Simulation summary

(111) surface of aluminum, initially bare, with 21.8 fluorine atoms added per square nanometer, recoil ejection of AlF from the surface, outward-normal kick to the whole AlF group incl. shared ligands, 3 Al-Al, 5 Al-F and 1 F-Al bonds to the surface, Al 1.01 Å below the highest atom, 0.83 nm² cell, 0 K
functional: r²SCAN molecular dynamics
remark: not checked against measurements
estimated outward kinetic energy of the ejected AlF3 after a recoil of 12.74 eV: 1.16 eV
estimated outward kinetic energy of the ejected AlF3 after a recoil of 13.64 eV: 2.65 eV
estimated outward kinetic energy of the ejected AlF3 after a recoil of 15.63 eV: 4.31 eV

fluorinated α-Al2O3 (0001) surface bearing 15.3 bridging F atoms/nm², recoil ejection of AlF3 from the surface, collective kick of the AlF3 unit (shared ligands in) along the surface normal, outward, 3 Al–O and 3 F–Al bonds to the surface, Al at −0.84 Å relative to the highest atom, 1.37 nm² cell, 0 K
functional: r²SCAN molecular dynamics
remark: not checked against measurements; may be off, as the trajectory didn't conserve energy well
estimated outward kinetic energy of the ejected AlF3 after a recoil of 6.572 eV: 0.01 eV